DFT results

| Crystal | Symmetry | System | Theory | Remark | Result | experiment |
|---|---|---|---|---|---|---|
| TaNbCN | P4/mmm, No. 123 | ε_biax = -1.2% in the (001) plane | DFT (r2SCAN) | - | cell volume per atom 10.7 A^3/atom | - |
| FePt2Ni9 | Cmmm | - | DFT-PBEsol | - | density of states within about 0.4 eV of the Fermi energy 1.288 states/eV per atom; DOS spin polarization near EF -57.71 %; max. atomic spin moment ms 2.973 μB | - |
| Zr₂AgCuSi₄ | P4̄m2, No. 115 | ε_[110] = -0.5%, uniaxial | PET-OMat-S (machine-learned potential) | - | cell volume per atom 16.3 A^3/atom | - |
| tetragonal tungsten disilicide | - | under biaxial strain of -3.6% in the (001) plane, other dimensions fixed | WC | doubtful: differences from other cells or methods may come from unequal k-meshes, smearings or other settings | lowest ω_opt(Γ) (< 0 if imaginary) 304.1 cm-1 | - |
| HAlO₂ | Pnnm, No. 58 | - | PBE+D3(BJ) | - | density ρ 3.576 g/cm³; average nearest-neighbor distance ⟨dNN⟩ 1.386 Å; a 4.166 Å; lattice parameter b 4.703 Å; c lattice constant 2.843 Å; minimum distance from Al to any other atom 1.917 Å | HAlO2 (diaspore, Pnma): density = 3.44 g/cm³ (printed as specific gravity) |
| rutile-type silicon dioxide | - | - | DFT-PBEsol | - | total energy with respect to the Pna21 structure 61.95 meV/atom | - |
| perovskite-type rubidium niobate | Amm2, No. 38 | - | DFT-PBEsol | - | lowest ω_opt(Γ) (< 0 if imaginary) 29.72 cm-1; ε∞ (isotropic average) 5.382; isotropically averaged refractive index n(λ → ∞) 2.320 | - |
| HfO2 | Pbca | - | hybrid DFT (HSE06) | - | calculated min. direct gap 5.991 eV | HfO2 (phase not stated): smallest direct gap = 5.9 eV |